r²SCAN+rVV10 gives BaY2MgO5 (space group Pnma, orthorhombic) a D_calc of 5.65 g cm⁻³, a ΔE vs. competing phases of 17 meV atom⁻¹ and a cohesive energy of the solid of 6.49 eV atom⁻¹.
r2SCAN gives the (10-11) surface of α-Si3N4 (space group P31c) (remark: may be polar) a surface energy σ of 3.01 J/m². In the lab, Si3N4 (phase not stated) shows a mean surface energy of 1.8 J/m² (clean powder surface).